Simulation summary

compound & case & method & remark & stable charge state for E$_{F}$ from E$_{V}$ to E$_{C}$ in In$_{0.5}$Ga$_{0.5}$As [e] \\
\hline
As at the Ga site near the In$_{0.5}$Ga$_{0.5}$As(110) interface with Al$_{2}$O$_{3}$ on top & interface 2, lower (110) surface of In$_{0.5}$Ga$_{0.5}$As adjoining Al$_{2}$O$_{3}$: site 0.9 Å within In$_{0.5}$Ga$_{0.5}$As, bonded to 3 As + 1 O & HISS & one site in one model; shallow levels aren't counted & 0.00 \\